Calculated properties

Q: What does DFT (PBEsol) give for ZrAuCu (space group P-6m2)?
A: The phonon-limited resistivity at 300 K is 22.6 μΩ cm.

Q: What does DFT (PBEsol) give for TiTaWAg (space group P4mm)?
A: The phonon-limited resistivity at 300 K is 31.6 μΩ cm.

Q: What does r2SCAN meta-GGA give for BaPtZn (space group P63/mmc)?
A: The phonon-limited resistivity at 300 K is 16.6 μΩ cm.

Q: What does DFT (PBEsol) give for Zr3N (space group R-3c)?
A: The phonon-limited resistivity at 300 K is 54.6 μΩ cm.

Q: What does r2SCAN meta-GGA give for V2MoRh (space group Fm-3m)?
A: The phonon-limited resistivity at 300 K is 53.2 μΩ cm.

Q: What does DFT (PBEsol) give for W5Nb3 (space group P-4m2) (at the lattice parameters of W5Mo3)?
A: The phonon-limited resistivity at 300 K is 39.7 μΩ cm.

Task: estimate the r2SCAN meta-GGA result for MgPd2Zn (space group P4/mmm).
Answer: phonon-limited resistivity at 300 K 4.1 μΩ cm

Task: estimate the r2SCAN meta-GGA result for NbRhPtCu (space group I-4m2).
Answer: phonon-limited resistivity at 300 K 10.0 μΩ cm

Q: What does DFT (PBEsol) give for Hf4ZnP (space group I422)?
A: The phonon-limited resistivity at 300 K is 53.6 μΩ cm.

Q: What does r2SCAN meta-GGA give for WMoSi2 (space group P-6m2)?
A: The phonon-limited resistivity at 300 K is 16.3 μΩ cm.

Task: estimate the r2SCAN meta-GGA result for cobalt(II) selenide (CoSe) (space group P63/mmc).
Answer: phonon-limited resistivity at 300 K 31.2 μΩ cm

Experimentally, ZnAu (Pm-3m) has a resistivity of 7.9 μΩ cm (298 K).
Q: What does DFT (PBEsol) give for ZnAu (space group R-3m) (2/2 SL)?
A: The phonon-limited resistivity at 300 K is 7.9 μΩ cm.

Q: What does r2SCAN meta-GGA give for Pd3Cu (space group Pmmm)?
A: The phonon-limited resistivity at 300 K is 15.0 μΩ cm.

Q: What does r2SCAN meta-GGA give for Ti2CN (space group P3m1)?
A: The phonon-limited resistivity at 300 K is 21.6 μΩ cm.

Task: estimate the r2SCAN meta-GGA result for Ti3MoAl4 (space group C2/m).
Answer: phonon-limited resistivity at 300 K 23.6 μΩ cm

Q: What does DFT (PBEsol) give for MoNiAl2 (space group Fm-3m)?
A: The phonon-limited resistivity at 300 K is 27.5 μΩ cm.

Q: What does DFT (PBEsol) give for Sr2Al3Ge (space group R-3m)?
A: The phonon-limited resistivity at 300 K is 31.1 μΩ cm.

Task: estimate the DFT (PBEsol) result for LaAuAlSi2 (space group I4mm).
Answer: phonon-limited resistivity at 300 K 24.0 μΩ cm

Q: What does r2SCAN meta-GGA give for Hf2Zr2Al3 (space group P6/mmm)?
A: The phonon-limited resistivity at 300 K is 25.7 μΩ cm.

Q: What does DFT (PBEsol) give for HfPS (space group P4/nmm)?
A: The phonon-limited resistivity at 300 K is 28.4 μΩ cm.

Q: What does DFT (PBEsol) give for WRuAl (space group P3112) (on the lattice of WCuAl)?
A: The phonon-limited resistivity at 300 K is 109.3 μΩ cm.

Q: What does DFT (PBEsol) give for Ba2TiNbO6 (space group Fm-3m) (at 4 GPa)?
A: The phonon-limited resistivity at 300 K is 13.6 μΩ cm.

Q: What does r2SCAN meta-GGA give for Ta2Al3 (space group C2/m)?
A: The phonon-limited resistivity at 300 K is 25.1 μΩ cm.

Task: estimate the r2SCAN meta-GGA result for Ta2AsP (space group Pmc21) (at the lattice parameters of Mo2AsP).
Answer: phonon-limited resistivity at 300 K 38.7 μΩ cm

Q: What does DFT (PBEsol) give for Ti3MoCo2 (space group Fmm2) (remark: doubtful)?
A: The phonon-limited resistivity at 300 K is 159.7 μΩ cm.

Q: What does DFT (PBEsol) give for ZrCu2Ge (space group P63/mmc)?
A: The phonon-limited resistivity at 300 K is 35.9 μΩ cm.

Q: What does DFT (PBEsol) give for GeSi2C2Sn (space group P3m1) (remark: doubtful: the k-mesh, or the interpolation on it, may be too coarse)?
A: The phonon-limited resistivity at 300 K is 32.5 μΩ cm.

Q: What does DFT (PBEsol) give for HfTaTi2N4 (space group I4/mmm)?
A: The phonon-limited resistivity at 300 K is 23.6 μΩ cm.

Q: What does r2SCAN meta-GGA give for IrNiCuAl (space group F-43m)?
A: The phonon-limited resistivity at 300 K is 7.0 μΩ cm.

Task: estimate the DFT (PBEsol) result for Zr4CN2 (space group I-4m2) (on the lattice of Nb4CN2).
Answer: phonon-limited resistivity at 300 K 36.2 μΩ cm

Task: estimate the r2SCAN meta-GGA result for ZrCuSn (space group P-6m2) (at the lattice parameters of ZrCuGa).
Answer: phonon-limited resistivity at 300 K 131.9 μΩ cm

Q: What does DFT (PBEsol) give for TiMoPtAl5 (space group Pmm2)?
A: The phonon-limited resistivity at 300 K is 65.9 μΩ cm.